Computed values

Crystal & Symmetry & experimental value & Method & Result \\
\hline
MnF3 & P42/mnm & - & r2SCAN+U shifted to the HSE06 gap & direct absorption edge (α = 1 μm⁻¹) 3.25 eV; calculated onset energy in excess of the band gap E_g 0.01 eV; direct absorption edge (α = 10 μm⁻¹) 3.26 eV; optical absorption coefficient for vertical transitions at a wavelength of 589 nm 0.00 per μm; photovoltaic efficiency limit of a 0.5 μm film from direct optical transitions 2.6 % \\
MgPd2Sn2 & #59 & - & r2SCAN meta-GGA & D(E_F) 0.29 per eV per atom \\
Sc3Zr3MnTe2 & #189 & - & r2SCAN meta-GGA & 3d orbital population per Sc atom (occupied states) 2.0; E_F-referenced center of mass of the occupied Sc 3d partial DOS -1.38 eV; 4d orbital population per Zr atom (occupied states) 3.3; E_F-referenced center of mass of the occupied Zr 4d partial DOS -1.73 eV; 3d orbital population per Mn atom (occupied states) 5.7; E_F-referenced center of mass of the occupied Mn 3d partial DOS -2.65 eV \\
Tutton salt Tl2Cu(SeO4)2·6H2O & - & refractive index = 1.672 (monoclinic, single crystal, at 589 nm, greatest principal value), size of the birefringence = 0.0324 (monoclinic Tutton's salt, single crystal, at 589 nm) & r2SCAN shifted to the HSE06 gap & refractive index extrapolated to infinite wavelength 1.62; optical dielectric constant 2.64; n(589 nm) 1.64; zero-frequency electronic birefringence Δn(0) 0.014; birefringence Δn at 589 nm 0.014; Abbe number V_d 58 \\
maricite sodium iron phosphate & - & - & r2SCAN+U & hole effective mass along the a axis 11 m₀ \\
GeSi2P4 & P-42m & - & r2SCAN meta-GGA & interband absorption onset energy 0.69 eV; solar energy absorption of an opaque layer 64 %; visible transmittance T_vis at a film thickness of 10 nm 46 %; hyperbolic window width 0.00 eV; average interband ε₂ between 800 and 2500 nm 1.6 \\
In4Sb3Se & #121 & - & r2SCAN+rVV10 & optical absorption per unit volume of a small spherical particle in water between 400 and 700 nm 7.4 μm²/μm³; optical absorption per unit volume of a small spherical particle in water between 700 and 1350 nm 7.8 μm²/μm³ \\
PtCuAu2 & #160 & - & r2SCAN meta-GGA & ħω_p 7.16 eV; root-mean-square Fermi velocity 9.22 ×10⁵ m/s; ρ·λ 9.04 ×10⁻¹⁶ Ω m²; minimum unscreened plasma frequency 6.26 eV; maximum plasma frequency 7.58 eV; figure of merit ρλ along the optimal transport axis 7.89 ×10⁻¹⁶ Ω m² \\